{"compound": "MnV₂P₂O₁₀", "space_group": "Fdd2, no. 43", "method": "r2SCAN meta-GGA", "magnetic moment [Bohr magnetons per atom]": 0.47}